First-principles data

1. Fe2Co5Si [#55]: PET-OMat-S (machine-learned potential) shear modulus (Hill average) 93.51 GPa, Young's modulus (Hill average) 240.3 GPa, Poisson's ratio (Hill average) 0.285, longitudinal speed of sound in a polycrystal 6.167 km/s, transverse speed of sound in a polycrystal 3.382 km/s, elastic Debye temperature 504.3 K
2. Pt2PdTe6 [#162]: PBEsol volume 24.2 Å³/atom